First-principles data

Co1 Ru5 Sn6 in C2/m, No. 12
functional: SevenNet-l3i5 (machine-learned potential)
remark: without LO-TO splitting
maximum zone-center phonon frequency (no LO-TO splitting): 234 cm⁻¹